First-principles data

initially bare RuAl(110), after adsorbing 8.0 O per nm², removal of one surface atom as RuO4(g), 1.00 nm² cell by r²SCAN+rVV10 (remark: not checked against measurements; a rebuilt layer, which a real surface needn't reach; an upper bound; r2SCAN+rVV10's magnetism here may be an artefact) → lowest removal energy found among the sites, with any ligands supplied by the surface 14.71 eV
wurtzite AlN alloyed with Ga at 50% of the cation sites, stress-free, one quasi-random Al24Ga24N48 cell by DFT (LDA) (remark: the same calculation in r2SCAN+rVV10 missed its lab check) → optical dielectric constant normal to the c-axis 5.00, high-frequency dielectric constant parallel to the c axis 5.18